gas-phase dissociative ionization e⁻ + Ru(acac)2(cod) → Ru(acac)(cod)⁺ + acac + 2 e⁻, acac: acetylacetonato, cod: 1,5-cyclooctadiene; B2GP-PLYP-D3(BJ)//ωB97X-D3(BJ) (remark: not checked against measurements); thermochemical threshold at 0 K: 9.64 eV
the gas-phase dissociative ionization e⁻ + CoCp(CO)(CNMe) → Co(CO)(CNMe) + Cp⁺ + 2 e⁻, CNMe: methyl isocyanide; PBE0-D3(BJ)//ωB97X-D3(BJ) (remark: not checked against measurements); thermochemical threshold at 0 K: 11.41 eV